We ran HSE on Si incorporated on the Rh sublattice (SiRh) in WRh₃ (P6₃/mmc) (sublattice concentration 1/18) (remark: doubtful) and found that its substitution energy is -0.23 eV.

We ran r²SCAN on a neutral Na-on-K antisite (NaK) (next to 4 As, 4 K and 3 Na) in RbK₃Na₂As₂ (P3m1) (calculated in a cell of 32 atoms) and found that its calculated widest gap near the Fermi level is 0.536 eV and its calculated gap between filled and empty levels is 0.536 eV.

In the lab, ZnO (phase not stated) shows a band gap of 3.37 eV (direct, bulk, approximate). We ran DFT-LDA on rock-salt zinc oxide (Fm-3m) and found that its calculated widest gap near the Fermi level is 0.877 eV and its calculated gap between filled and empty levels is 0.877 eV.

We ran GGA-PBEsol on the (0 0 1) Mg₃WN₃ surface (Cmcm) (d_slab = 6.6 Å) and found that its density of states within about 0.2 eV of the Fermi level is 0.260 states/eV per atom.

We ran HSE on GdPdSb (P63mc) (remark: doubtful: it includes the strain energy of another functional's geometry) and found that its formation energy is -1.28 eV/atom.

We ran HISS on a (010) film of CaPtGa2 (about 10 Å thick, with Ba for the outermost Ca) (remark: doubtful) and found that its density of states within about 0.2 eV of the Fermi level is 0.343 states/eV per atom.

When Sc₂Rh₄ZnAgB (I4mm) is calculated with GGA-PBEsol, the longitudinal speed of sound in a polycrystal is 5.316 km/s, the transverse speed of sound in a polycrystal is 2.537 km/s and the elastic Debye temperature is 350.6 K.

In the lab, undoped ZnSiP2 (chalcopyrite, I-42d) shows a band gap of 2.1 eV. When Hg incorporated on the Zn sublattice (HgZn) in chalcopyrite zinc silicon phosphide (I-42d) (sublattice concentration 1/10) is calculated with PBE0, the calculated widest gap near the Fermi level is 2.668 eV and the calculated gap between filled and empty levels is 2.668 eV.

When In₃Ga₂AlSb₆ (Pmm2) is calculated with r²SCAN, the calculated widest gap near the Fermi level is 0.332 eV and the calculated gap between filled and empty levels is 0.332 eV.

We ran rVV10 on HfZr₄Se₁₀ (C2/m) and found that its calculated smallest direct gap is 0.281 eV.

When the (110) surface of Sr3MgIn2 (P4/mmm) (8.6 Å film) is calculated with r²SCAN, the work function is 3.12 eV.

We ran HISS on a (010) slab of Y₂PtGa₂ (roughly 8 angstroms thick, using the ordered phase's crystallographic axes, outermost gallium atoms replaced by lead) and found that its calculated band gap is 0.00 eV.

When Ti₃TaIn₂ (P4/mmm) is calculated with GGA-PBEsol, the volume is 18.1 Å³/atom.

When Co₈Al (I4/mmm) is calculated with GGA-PBEsol, the volume is 10.6 Å³/atom.

When La incorporated on the Ta sublattice (LaTa) in A15 Ta₃Sn (sublattice concentration 1/24) is calculated with r²SCAN, the substitution energy is 2.35 eV.

When a neutral Rh-on-Cu antisite (RhCu) in Mg₄Rh₂AuCu (R-3m) (calculated in a cell of 32 atoms) is calculated with GGA-PBEsol, the density of states within about 0.4 eV of the Fermi level is 0.334 states/eV per atom.

When LaZnSbS (R-3m) is calculated with r2SCAN+SOC, the calculated gap between filled and empty levels is 0.000 eV.

When ScHf₂Cu₉ (C2/m) is calculated with GGA-PBEsol, the density of states within about 0.4 eV of the Fermi level is 0.803 states/eV per atom.

When a neutral S-on-Sn antisite (SSn) (site 2 of 2) in Hf₃Sn₂S₃Se₇ (P3m1) (pure-element reservoirs, 45-atom supercell) is calculated with rVV10, the formation energy is 1.73 eV.

We ran PET-OMat-S (machine-learned potential) on a neutral Zn-on-Hf antisite (Zn_Hf) in Hf₂VZn (P4/mmm) (pure-element reservoirs, 32-atom supercell) and found that its formation energy is 0.46 eV.

When InAlAs₂ (P3m1) is calculated with r²SCAN, the volume is 25.5 Å³/atom.

We ran BLYP on the (11-20) BaTiH₄ surface (R-3m) (d_slab = 6.9 Å) and found that its work function is 0.27 eV.

We ran r²SCAN on Pt incorporated on the Co sublattice (PtCo) (site 2 of 3) in Ti₆Co₅Cu (Immm) (sublattice concentration 1/10) and found that its density of states within about 0.4 eV of the Fermi level is 0.716 states/eV per atom, its spin polarisation near the Fermi level is 43.46 %, its net spin moment of the cell is 7.231 μB and its largest spin moment on one atom is 1.501 μB.

We ran DFT-LDA on V substituting for Ge (site 2 of 2) in SnGe3O8 (C2/m) (1 in 9) and found that its net spin moment of the cell is 1 μB and its largest spin moment on one atom is 1.061 μB.

When the (1 1 0) NaTaN₂ surface (I-42d) (d_slab = 15.0 Å) is calculated with r²SCAN, the electron affinity is 2.65 eV.

We ran r²SCAN on Co incorporated on the Cr sublattice (CoCr) in CaCr₂B₆ (Immm) (sublattice concentration 1/6) (remark: doubtful: the average over energy may be far from the value at the Fermi level itself, and can even change the other way) and found that its density of states within about 0.4 eV of the Fermi level is 0.401 states/eV per atom.

When the neutral Co self-interstitial (Coᵢ) in Co₉Se₈ (I4/mmm) (calculated in a cell of 34 atoms) is calculated with SCAN+rVV10, the density of states within about 0.4 eV of the Fermi level is 0.516 states/eV per atom, the spin polarisation near the Fermi level is 24.21 %, the net spin moment of the cell is 10.77 μB and the largest spin moment on one atom is 1.601 μB.

When the (1 1 0) In₆PSb₅ surface (C2/m) (d_slab = 7.9 Å) is calculated with r²SCAN, the mean distance to the nearest neighbour is 2.785 Å, the distance between the film's outermost nuclei is 8.333 Å and the shortest distance between two atoms is 2.589 Å.

We ran BEEF-vdW on CaSc₄Zn₅ (P4/mmm) and found that its density of states within about 0.2 eV of the Fermi level is 0.868 states/eV per atom.

We ran HSE on a (110) film of HfAu2Zn (about 9 Å thick) and found that its work function is 4.56 eV.

When a neutral Ca vacancy (VCa) in K₃CaHP₂O₈ (C2/m) (calculated in a cell of 60 atoms) is calculated with HSE, the calculated widest gap near the Fermi level is 5.999 eV, the net spin moment of the cell is 2 μB and the largest spin moment on one atom is 0.217 μB.

We ran r²SCAN on Ge incorporated on the P sublattice (GeP) (site 4 of 4) in Ga₆P₄AsSb (P3m1) (sublattice concentration 1/16) (remark: doubtful) and found that its net spin moment of the cell is 0.163 μB and its largest spin moment on one atom is 0.015 μB.